First-principles data

As4SiSnZn2 in I-42m, No. 121, (001) facet
functional: r²SCAN+rVV10
VBM depth below vacuum: 4.70 eV

BeCoFe in I4mm, No. 107
functional: r²SCAN
mean atomic volume: 10.2 Å³/atom